Simulation summary

chalcopyrite cadmium silicon diarsenide by r2SCAN+rVV10 -> ρ<sub>calc</sub> 5.10 g/cm3, ΔE vs. competing phases -48 meV/atom, crystal binding energy relative to isolated atoms 3.25 eV per atom [experimental value: density 5.117 g/cm³ (chalcopyrite, X-ray)]